At the HSE06+D3(BJ) level, bromine at the selenium position (site 6 of 6) in ordered W0.25Mo0.75Se1.5Te0.5 (Cm) (1/12 substitution) (remark: doubtful: it includes the strain energy of another functional's geometry) shows a substitution energy of 1.27 eV. At the SG4 level, molybdenum at the iridium position in L10 IrV (P4/mmm) (1/16 substitution) shows a substitution energy of 1.36 eV. At the DFT-PBEsol level, zinc at the gallium position in SnAl3Ga2Sr5 (P-6m2) (1/6 substitution) shows a substitution energy of 0.61 eV. According to PET-OMat-S (machine-learned potential), antimony at the germanium position (14-fold site) in Ru4MnGe3 (I4/mmm) (1/12 substitution) has a substitution energy of 0.99 eV. At the MACE-MPA-0 (machine-learned potential) level, arsenic at the germanium position in Rh2La5Ge (Fmmm) (1/4 substitution) shows a substitution energy of -0.99 eV. At the PET-MAD-S 1.6 (machine-learned potential) level, bromine at the sulfur position (site 3 of 3) in ordered MgPbS1.5Se0.5 (Pm) (1/12 substitution) shows a substitution energy of 0.41 eV. At the PET-OMat-S (machine-learned potential) level, rhenium at the palladium position in PdSe2 (Pa-3) (1/8 substitution) shows a substitution energy of 0.49 eV. At the DFT-HSE06 level, lead at the indium position (site 2 of 4) in Ga2In4AsSb5 (P3m1) (1/12 substitution) (remark: doubtful: it includes the strain energy of another functional's geometry) shows a substitution energy of 1.12 eV. At the DFT-PBEsol level, gold at the silver position (6-fold site) in Ag8Ca3 (Im-3m) (1/32 substitution) shows a substitution energy of -0.55 eV. According to r2SCAN+D3(BJ)-ATM, gallium at the zinc position (next to 3 In and 6 La) in InZnLa (P31m) (1/9 substitution) has a substitution energy of -0.56 eV. According to r2SCAN+rVV10, manganese at the hafnium position in Cu4Ni3Hf2 (C2/m) (1/8 substitution) (remark: doubtful: it includes the strain energy of another functional's geometry) has a substitution energy of 1.31 eV. At the DFT-HSE06 level, indium at the silicon position (next to 4 Si and 4 Zr) in ZrSi2 (C2/c) (1/20 substitution) shows a substitution energy of 0.70 eV. At the DFT-HSE06 level, oxygen at the nitrogen position in ZnLa3N (R-3c) (1/6 substitution) (remark: doubtful: it includes the strain energy of another functional's geometry) shows a substitution energy of -2.82 eV. At the DFT (LDA) level, bismuth at the tellurium position (site 3 of 7) in ordered Hg0.125Zn0.875Se0.125Te0.875 (Pm) (1/14 substitution) (remark: doubtful: it includes the strain energy of another functional's geometry) shows a substitution energy of 1.49 eV. According to DFT-PBEsol, aluminum at the zinc position in Zn3PdPt2Zr3 (P31m) (1/9 substitution) has a substitution energy of -0.66 eV. At the DFT-r2SCAN level, sulfur at the carbon position (next to 6 V) in VNbC (P3m1) (1/12 substitution) shows a substitution energy of 0.16 eV.